- amorphous Ga-Zn oxide (Ga:Zn = 1:1), Ga atom (bonded to 4 O; 3.78 Å from the defect) at an O vacancy holding one H (charge +1; as H on metal; the missing O was bonded to 1 Ga and 3 Zn; nearest metals Zn at 1.7 Å, Zn at 1.8 Å, Zn at 2.6 Å, Ga at 3.2 Å and Ga at 3.2 Å): r2SCAN (remark: such values missed their lab check; a learned potential made the glass; includes a lasting rearrangement of the glass; the sign means little, as η is near 1) NQCC C_Q for Ga-71 -27.4 MHz, asymmetry parameter of the nuclear quadrupole interaction 0.99
- am-InGaZnO$_{4}$, Ga atom (bonded to 4 O; to 5 O without the defect; 2.45 Å from the defect) at interstitial H (charge +1; as a hydroxyl; nearest metals Ga at 2.4 Å, Zn at 2.6 Å, Ga at 2.6 Å, Ga at 3.1 Å and Zn at 3.1 Å): HSE06 on r²SCAN geometries (remark: such values missed their lab check; a learned potential made the glass; the sign means little, as η is near 1) NQCC C_Q for Ga-71 16.7 MHz
- amorphous InGaZnO_x (In/Ga/Zn molar ratio 3/2/1), Ga atom (bonded to 4 O; to 5 O without the defect; 2.41 Å from the defect) at an O vacancy (charge 0; the missing O was bonded to 2 In and 2 Ga; nearest metals In at 2.1 Å, In at 2.1 Å, Ga at 2.1 Å, Ga at 2.4 Å and In at 3.5 Å): r2SCAN (remark: such values missed their lab check; a learned potential made the glass) NQCC C_Q for Ga-71 27.8 MHz, asymmetry parameter of the nuclear quadrupole interaction 0.35
- amorphous In-Ga-Zn oxide (In:Ga:Zn = 1:4:1), Ga atom (bonded to 6 O; 2.51 Å from the defect) at interstitial H (charge +1; as a hydroxyl; nearest metals Ga at 2.4 Å, Ga at 2.5 Å, Ga at 2.6 Å, Ga at 2.6 Å and In at 2.7 Å): r2SCAN (remark: such values missed their lab check; a learned potential made the glass) NQCC C_Q for Ga-71 -11.9 MHz, asymmetry parameter of the nuclear quadrupole interaction 0.64
- amorphous InGaZnO_x (In/Ga/Zn molar ratio 2/1/1), Ga atom (bonded to 4 O at 1.85 to 1.97 Å), quenched, defect-free, sample ID 7: r2SCAN (remark: such values missed their lab check; a learned potential made the glass) NQCC C_Q for Ga-71 29.2 MHz, asymmetry parameter of the nuclear quadrupole interaction 0.76
- amorphous In-Ga-Zn oxide (In:Ga:Zn = 2:1:2), Ga atom (bonded to 4 O; to 5 O without the defect; 2.08 Å from the defect) at an O vacancy (charge +2; the missing O was bonded to 2 In, 1 Ga and 1 Zn; nearest metals Ga at 2.1 Å, Zn at 2.4 Å, In at 2.4 Å, In at 2.6 Å and Ga at 3.2 Å): r2SCAN (remark: such values missed their lab check; a learned potential made the glass; the sign means little, as η is near 1) NQCC C_Q for Ga-71 -21.4 MHz, asymmetry parameter of the nuclear quadrupole interaction 0.90
- am-Ga$_{2}$O$_{3}$, Ga atom (bonded to 5 O at 1.85 to 2.03 Å), quenched, defect-free, sample ID 3: LAK on r²SCAN geometries (remark: such values missed their lab check; a learned potential made the glass) NQCC C_Q for Ga-71 -19.9 MHz
- amorphous In-Ga-Zn oxide (In:Ga:Zn = 2:2:1), Ga atom (bonded to 4 O; 2.51 Å from the defect) at interstitial H (charge -1; as H on metal; nearest metals Ga at 1.5 Å, Ga at 2.5 Å, In at 2.6 Å, In at 3.0 Å and In at 3.1 Å): LAK on r²SCAN geometries (remark: such values missed their lab check; a learned potential made the glass; usually not the lowest form at this charge; includes a lasting rearrangement of the glass; the sign means little, as η is near 1) NQCC C_Q for Ga-71 15.3 MHz
- amorphous In-Ga oxide (In:Ga = 1:1), Ga atom (bonded to 5 O; 2.76 Å from the defect) at interstitial H (charge -1; as H on metal; nearest metals Ga at 1.6 Å, Ga at 2.0 Å, Ga at 2.8 Å, In at 3.2 Å and In at 3.2 Å): r2SCAN (remark: such values missed their lab check; a learned potential made the glass; usually not the lowest form at this charge) NQCC C_Q for Ga-71 -13.0 MHz, asymmetry parameter of the nuclear quadrupole interaction 0.86
- amorphous InGaZnO_x (In/Ga/Zn molar ratio 10/1/1), Ga atom (bonded to 4 O; to 5 O without the defect; 3.80 Å from the defect) at interstitial H (charge +1; as a hydroxyl; nearest metals Zn at 2.4 Å, In at 2.6 Å, Ga at 2.6 Å, In at 2.7 Å and In at 2.8 Å): LAK on r²SCAN geometries (remark: such values missed their lab check; a learned potential made the glass) NQCC C_Q for Ga-71 20.7 MHz
- non-crystalline In-Ga oxide of metal composition In:Ga = 1:5, Ga atom (bonded to 5 O; 3.92 Å from the defect) at an O vacancy (charge 0; the missing O was bonded to 3 Ga; nearest metals Ga at 1.5 Å, Ga at 1.6 Å, Ga at 2.3 Å, In at 3.1 Å and Ga at 3.4 Å): r2SCAN (remark: such values missed their lab check; a learned potential made the glass) NQCC C_Q for Ga-71 -15.4 MHz, asymmetry parameter of the nuclear quadrupole interaction 0.74
- non-crystalline In-Ga oxide of metal composition In:Ga = 1:2, Ga atom (bonded to 4 O; 3.70 Å from the defect) at an O vacancy (charge 0; the missing O was bonded to 1 In and 2 Ga; nearest metals Ga at 1.6 Å, Ga at 1.8 Å, In at 2.2 Å, Ga at 3.2 Å and Ga at 3.5 Å): HSE06 on r²SCAN geometries (remark: such values missed their lab check; a learned potential made the glass) NQCC C_Q for Ga-71 -16.4 MHz
- non-crystalline In-Ga oxide of metal composition In:Ga = 3:1, Ga atom (bonded to 5 O; to 4 O without the defect; 3.73 Å from the defect) at an O vacancy (charge 0; the missing O was bonded to 3 In and 1 Ga; nearest metals Ga at 1.5 Å, In at 1.8 Å, In at 2.4 Å, In at 3.3 Å and Ga at 3.3 Å): HSE06 on r²SCAN geometries (remark: such values missed their lab check; a learned potential made the glass) NQCC C_Q for Ga-71 -22.2 MHz
- amorphous InGaZnO_x (In/Ga/Zn molar ratio 3/1/1), Ga atom (bonded to 4 O at 1.80 to 1.89 Å), quenched, defect-free, sample ID 4: HSE06 on r²SCAN geometries (remark: such values missed their lab check; a learned potential made the glass) NQCC C_Q for Ga-71 -25.5 MHz
- amorphous In-Ga oxide (In:Ga = 2:1), Ga atom (bonded to 5 O; 2.56 Å from the defect) at interstitial H (charge +1; as a hydroxyl; nearest metals Ga at 2.4 Å, In at 2.4 Å, Ga at 2.6 Å, Ga at 2.6 Å and In at 2.8 Å): r2SCAN (remark: such values missed their lab check; a learned potential made the glass; includes a lasting rearrangement of the glass) NQCC C_Q for Ga-71 -17.2 MHz, asymmetry parameter of the nuclear quadrupole interaction 0.87
- amorphous InGaZnO_x (In/Ga/Zn molar ratio 1/2/1), Ga atom (bonded to 4 O at 1.81 to 1.88 Å), quenched, defect-free, sample ID 2: LAK on r²SCAN geometries (remark: such values missed their lab check; a learned potential made the glass) NQCC C_Q for Ga-71 17.3 MHz